Calculated properties

[r2SCAN] TcYSr₂O₆ in No. 14: μ_0M_s = 0.17 T